According to MACE-MPA-0 (machine-learned potential), Y₄AsO₄Cl (#10) has a volume of 17.6 Å³/atom. At the GFN1-xTB (tight binding) level, PbGe4Si7 (Cm) shows a volume of 24.1 Å³/atom. At the DFT (PBE) level, MnPd₆Ni₅ (#123) shows a volume of 13.5 Å³/atom. At the PBE+D3(BJ) level, WTaS₂Se₂ (#187) shows a volume of 19.3 Å³/atom. At the DFT (PBE) level, ordered W₀.₇₅Mo₀.₂₅O₃ (#25) (+2.4% uniaxial deformation along [010]) shows a volume of 14.5 Å³/atom. According to PET-OMat-S+D3(BJ) (machine-learned potential), Zn₂TiSnO₆ (#146) (+1.5% uniaxial deformation along [0001]) has a volume of 11.0 Å³/atom. According to PET-MAD-S 1.6 (machine-learned potential), La₂AlRuO₆ (#123) (pressurized to 3 GPa) has a volume of 11.4 Å³/atom. According to DFT (PBEsol), TaNbN2 (Cm) (-2% biaxial strain in the (010) plane) has a volume of 12.5 Å³/atom.